Calculated properties

formula & symmetry & case & theory & workfunction [eV] \\
\hline
orthorhombic Ba3 Ga1 O1 & Pnma & (100) slab, Ba termination above BaGaO & r2SCAN+rVV10 & 2.14 \\